- bare non-crystalline InGaZnO₄, surface Ga atom (bonded to 4 O, and to O of the adsorbate; 2.2 Å below the adsorbate-free surface's top heavy atom) beside intact adsorbed RuO4, surface coverage 0.86 nm⁻²: r²SCAN on r²SCAN+rVV10 geometries (remark: one small patch, and a learned potential made the glass) Bader charge of Ga (ground state) 1.94 e, Bader charge of Ga (with the core hole, counting its charge) 2.33 e
- wurtzite GaN (space group P63mc), Sn on Ga's site next to a vacancy of N, charge 0: r2SCAN (remark: the vacancy's electrons may be shared out unevenly) Bader charge of Ga (one atom 2.2 Å from the defect's centre) 1.30 e, Bader charge of Ga (mean over 2 atoms 2.4 Å from the defect's centre) 1.08 e, Bader charge of N (one atom 2.5 Å from the defect's centre) -1.59 e, Bader charge of N (one atom 2.6 Å from the defect's centre) -1.61 e, Bader charge of N (one atom 2.7 Å from the defect's centre) -1.61 e, Bader charge of N (one atom 3.0 Å from the defect's centre) -1.60 e